Computed values

HSE06 + one-dimensional multiphonon theory predicts that the point defect Mg<sub>Zr</sub> in monoclinic ZrO<sub>2</sub> (net spin moment: 2 μB for charge +2, 1 μB for charge +1) (remark: the same atoms are lower as another defect; the host also self-traps holes; from an extrapolated curve; such values missed their lab check badly, and real capture can be far faster) has a direct non-radiative multiphonon capture cross-section for holes at 300 K, defect initially in charge state +1 of 1.9e-18 cm², a direct non-radiative multiphonon capture cross-section for holes at 150 K, defect initially in charge state +1 of 3.2e-20 cm², a direct non-radiative multiphonon capture cross-section for holes at 450 K, defect initially in charge state +1 of 1.4e-17 cm², a hole trapping coefficient at 300 K via direct multiphonon emission, trap charge state +1 prior to capture of 1.2e-11 cm³/s and an activation energy of the hole capture cross section near 300 K for charge state +1 of 0.14 eV.